{"compound": "a-SiO2 slab with 4.1 surface OH per nm²", "system": "reaction O-[C4H12NSi]* + Ta(NMe2)5 → O-Ta(NMe2)4* + [C4H12NSi]NMe2 (Ta(NMe2)5 = pentakis(dimethylamido)tantalum) at a full inhibitor layer of bis(dimethylamino)dimethylsilane (bound by SiMe2(NMe2)2 + H* → SiC4H12N* + C2H7N; 2.1 per nm²), less one molecule per cell,, cell footprint 1.45 nm², gas pressure set to 10 Pa", "method": "transition-state theory on HSE06-D3(BJ)//r²SCAN+rVV10", "remark": "not checked against measurements; from a constrained structure, not a true saddle; one patch of a glass that a learned potential made; the reference layer relaxed to a lower form; the slab has a lower form; with estimated vibrations", "log10 of the rate constant of the reaction from the adsorbed state in s⁻¹ (250 °C)": -5.6}